When W(NtBu)2(NMe2)2 adsorbed on bare Ta(110) (coverage 0.81 per nm², intact) is calculated with vdW-DF2 (remark: at best metastable, as a reacted form is lower in r2SCAN+rVV10), the shortest bond from adsorbate W to surface Ta is 2.78 Å.